First-principles data

r2SCAN+rVV10 gives bis(ethylcyclopentadienyl)ruthenium adsorbed on a full inhibitor layer of (diethylamino)trimethylsilane (bound by SiMe3(NEt2) → SiC7H18N* + ½ H2; 1.9 per nm²), less one molecule per cell, on clean ruthenium (0001) surface (1.57 nm² periodic slab model) (remark: the inhibitors move aside, over an unknown barrier) a minimum distance between ruthenium atoms of the molecule and surface ruthenium atoms of 2.50 Å, a d(C_ads–Ru_surf), shortest of 2.15 Å, a precursor Ru height above the top non-hydrogen atom of the undisturbed layer of -2.5 Å and a net Bader charge of the adsorbed molecule of -0.48 e.